DFT results

Sn4GeSe10 (P-3m1); PBE+D3(BJ); a-axis lattice constant 3.793 angstrom; length of lattice vector c 29.83 angstrom; volumetric mass density 5.973 g/cc; average nearest-neighbor distance 2.698 angstrom
MgSn5O6 (Cm, #8), at 3 GPa; r2SCAN+D3(BJ); a-axis lattice constant 10.40 angstrom; b lattice parameter 5.317 angstrom; length of lattice vector c 6.980 angstrom; volumetric mass density 6.236 g/cc; average nearest-neighbor distance 2.098 angstrom; distance from oxygen to the closest atom in its first coordination shell 1.983 angstrom
Al3B5N8 (P3m1, #156), at 2 GPa; PBE+D3(BJ); a-axis lattice constant 2.610 angstrom; length of lattice vector c 25.14 angstrom; volumetric mass density 2.767 g/cc; average nearest-neighbor distance 1.632 angstrom; distance from nitrogen to the closest atom in its first coordination shell 1.507 angstrom; maximum distance from N to its first-shell neighbors 2.007 angstrom
CdZn5S6 (P3m1, #156), +1% biaxial strain in the (0001) plane; PBE; a-axis lattice constant 3.936 angstrom; length of lattice vector c 19.14 angstrom; volumetric mass density 4.085 g/cc; average nearest-neighbor distance 2.373 angstrom; distance from cadmium to the closest atom in its first coordination shell 2.507 angstrom; maximum distance from Cd to its first-shell neighbors 2.555 angstrom
CoAg2Al (P3m1), at 5 GPa; PBEsol; a-axis lattice constant 2.769 angstrom; length of lattice vector c 8.468 angstrom; volumetric mass density 8.906 g/cc; average nearest-neighbor distance 2.535 angstrom; distance from cobalt to the closest atom in its first coordination shell 2.381 angstrom; maximum distance from Co to its first-shell neighbors 2.769 angstrom
ScAl3N4 (Pm-3m); PBE; a-axis lattice constant 4.216 angstrom; volumetric mass density 4.032 g/cc; average nearest-neighbor distance 2.108 angstrom; distance from scandium to the closest atom in its first coordination shell 2.108 angstrom; maximum distance from Sc to its first-shell neighbors 2.108 angstrom
tantalum mononitride (P6_3mc, #186), at 8 GPa; PBE; a-axis lattice constant 3.108 angstrom; length of lattice vector c 6.085 angstrom; volumetric mass density 12.72 g/cc; average nearest-neighbor distance 1.962 angstrom; Ta-site bond length averaged over the 4 nearest neighbours 2.061 angstrom; vs experimental value: TaN (hexagonal) at ambient pressure: density 14.36 g/cm³ (X-ray density)
K2EuZnSb2 (Pmc2_1, #26); PBE+U; a-axis lattice constant 4.889 angstrom; b lattice parameter 9.789 angstrom; length of lattice vector c 8.223 angstrom